Simulation summary

r2SCAN on r2SCAN+rVV10 geometries gives a free-standing (110) film of 6 cation layers cut from tetragonal (P42/nmc) HfO2 (indexed on a 3.6 × 3.6 × 5.2 Å cell, at -1.5% biaxial strain, bare) (remark: not checked against measurements) an energy of the bulk counterpart under the same strain above the strain-free bulk P21/c phase of 179.1 meV per cation.